dissociation of adsorbed SiHCl3 into SiCl3* and H* on the Ru/Si-terminated (110) surface of CsCl-type RuSi at an O precoverage of 12.3 nm⁻², supercell area of 0.97 nm² by harmonic transition-state theory on RPBE//rev-vdW-DF2 (remark: the layer has a lower arrangement that the search missed; the barrier may be too high, as the path starts above the reactants' lowest state; the surface itself rearranges; counts from the reactant's rearranged layer; the top may be too high, as its layer is in a higher form than the reactant's; the search may have missed a lower arrangement of the layer; may include a further rebuilding of the surface; may be too fast, as any rise to the separated fragments isn't counted) -> log₁₀ of the reaction probability per gas-surface collision at 300 °C, without blocking by the layer -25.2
reaction Ir(EtCp)(cod)* → Ir(EtCp)* + cod* on Ir(111) precovered with 1.2 (EtCp) per nm², 1.61 nm² cell, cod: 1,5-cyclooctadiene by harmonic transition-state theory on RPBE//rev-vdW-DF2 (remark: a lower path, on which other bonds change too, may exist; DFT didn't follow the whole path; may be too fast, as any rise to the separated fragments isn't counted) -> log₁₀ of the reaction probability per gas-surface collision at 300 °C, without blocking by the layer -33.2